Computed values

one H substituting for O in amorphous InGaZnO4, mean over 3 sites with 1 In + 2 Ga + 1 Zn around the site; HSE06 (remark: a learned potential made the glass; not checked against measurements; the RPA puts such levels lower in energy; leaves out sites that trap nothing; some of its traps are shallow in r2SCAN, and may ionise in a larger cell); (-1/+1) thermodynamic transition level below the conduction band edge -0.96 eV; trap depth below EC of the (+1/-1) level, after any downhill migration hop in each charge state -1.00 eV